DFT results

PtNiGeSi [No. 31] by PBEsol → unit-cell parameter a 3.499 Å, unit-cell edge length b 5.506 Å, c-axis length 5.851 Å, mass density 10.44 g/cm^3, mean NN distance 2.399 Å, shortest interatomic distance 2.373 Å
WMoS2Te2 [P-6m2] by rev-vdW-DF2 → unit-cell parameter a 3.345 Å, c-axis length 13.19 Å
Ga4Te2SeS [No. 6] by PBE+D3(BJ) → unit-cell parameter a 6.692 Å, unit-cell edge length b 3.902 Å, c-axis length 8.490 Å, mass density 5.060 g/cm^3, mean NN distance 2.474 Å, cell angle beta (conventional cell) 107.3 °
bcc iron, Ti_{Fe} center, 1/32 substitution by PBEsol (remark: doubtful) → unit-cell parameter a 2.795 Å, average distance from the impurity site to the 8 nearest atoms 2.456 Å, per-atom volume change ΔV/V0 1.045 %